Compound; System; Theory; Remark; ⁷¹Ga quadrupole coupling constant (C_Q) [MHz]; η_Q
low-density amorphous InGaZnO4 (5.24 g/cm³); "Ga atom (neighbours O at 1.82, 1.83 and 1.86 Å; H at 1.62 Å; nearest metal Ga at 3.06 Å; 1.62 Å from the defect) at an O vacancy holding two H (charge +2; as one H on metal and a hydroxyl; the missing O was bonded to 2 In and 1 Ga; nearest metals Ga at 1.8 Å, In at 2.3 Å, In at 2.4 Å, Ga at 3.2 Å and In at 3.4 Å)"; HSE06 on r2SCAN geometries; "such values missed their lab check; a learned potential made the glass"; 10.7; 0.85